Calculations on Zn2SSe (Cm) with PET-OMat-S (machine-learned potential) yield a volume of 21.9 Å³ per atom.